DFT results

At the r2SCAN+rVV10 level, one Sr atom on free-standing monolayer 1H-MoS2 with O in place of one S of the upper face (at the transition state for passing through) shows a shortest Sr-S distance of 2.57 Å and a deformation energy of the sheet of 8.14 eV.
According to LAK ΔSCF on r2SCAN geometries, an O atom (neighbours Zn at 1.91 Å (which has 4 O), Zn at 1.94 Å (4 O), Zn at 1.96 Å (4 O), Ga at 2.05 Å (4 O)) in Ga-Zn-O in the amorphous phase (Ga:Zn at. ratio 1:2) (defect-free, melt-quenched sample 7) (remark: not checked against measurements; a learned potential made the glass) has a core-level O 1s binding-energy shift (relative to its element's mean in the defect-free film) of 0.32 eV.
According to PBEsol ΔSCF on HSE06 geometries, an In atom (bonded to 5 O at 2.04 to 2.35 Å; 2.5 Å from the defect's centre; 4.5 Å into the amorphous InGaZnO4 from the interface) at C on O's site with added H (charge +5; 5.2 Å into the amorphous InGaZnO4 from the interface) in a stack of a-SiO₂ on a-InGaZnO₄ (remark: atoms' shifts narrowly missed their lab check; one small model of the interface; includes a wider rearrangement of the stack; an unsure alignment; atoms move off their sites) has a core-level In 3d binding-energy shift (relative to the mean line inside the amorphous InGaZnO4 without the defect) of 0.58 eV, an initial-state part of the In 3d shift (relative to the mean line inside the amorphous InGaZnO4 without the defect) of 0.71 eV and a final-state (screening) part of the In 3d shift (relative to the mean line inside the amorphous InGaZnO4 without the defect) of -0.13 eV.
According to rev-vdW-DF2//r2SCAN+rVV10, the reaction S-H* + InMe3 → S-InMe2* + CH4 (first ligand exchange) on zinc-blende ZnS(110), with one H₂S for each top Zn, a third of them split into SH and H (1.22 nm² supercell) (remark: not checked against measurements) has an adsorption energy before reaction (negative if bound) of -0.73 eV, a reaction energy (from the separated reactants to the separated products) of -2.45 eV, a reaction energy (from the separated reactants to the adsorbed products, before desorption) of -2.63 eV and a desorption energy of the gaseous product of 0.18 eV.
At the harmonic transition-state theory on optB88-vdW//rev-vdW-DF2 level, the bond-breaking step RuOF₄* → RuF₄* + O* on oxygen-precovered ruthenium (0001), 9.8 O nm⁻² (supercell area of 1.02 nm²) (remark: the same calculation in rev-vdW-DF2 missed its lab check on clean surfaces' barriers; the layer rearranges into a higher form than its reference, and a lower one may exist; may be too fast, as any rise to the separated fragments isn't counted) shows a log10 of the forward rate constant in s⁻¹ (200 °C) of 7.9, a log10 of the forward rate constant in s⁻¹ (300 °C) of 8.7 and a log10 of the forward rate constant in s⁻¹ (400 °C) of 9.3.
According to r2SCAN+rVV10, the band of the O-H stretch of OH bonded to Hf (the 2nd highest in wavenumber of 3 such; one mode per cell) at the reacting site before the step Hf-O-H* + InMe3 → Hf-O-InMe2* + CH4 (earlier: HfCl4 binds at O-H and loses Cl as HCl, then H2O replaces the grafted group's Cl with OH, releasing HCl (three times)) on Q³ α-cristobalite SiO₂(101) surface (4.9 SiOH nm⁻²) (1.6 nm² surface cell) (remark: such values missed their lab check in r2SCAN+rVV10) has a harmonic wavenumber of 3852 cm-1, an anharmonic wavenumber (Morse estimate) of 3667 cm-1 and a harmonic wavenumber with D in place of H of 2806 cm-1.
At the DFT-LDA level, a Ga₂Se₃ monolayer in the α-In₂Se₃ structural family (in a form with both metals fourfold, on its own relaxed lattice) (remark: not checked against measurements; the gap closes away from the polar form, so it's sensitive to the k-mesh) shows an energy relative to the polar form of 85.28 meV per 5-atom cell.
At the DFT (PBEsol) level, the band of the bend of GeH bonded to Ge and two Si (2 modes per cell) at the reacting site before the step Si-H* + Hf(NEtMe)4 → Si-Hf(NEtMe)3* + HNEtMe on H-saturated Si₀.₅Ge₀.₅(100)-(2×1) with one H per dimerized surface atom (1.2 nm² surface cell) (remark: not checked against measurements; one random arrangement of the alloy; rough, from few k-points) shows an infrared intensity (per cell, summed over both in-plane directions) of 930 km/mol.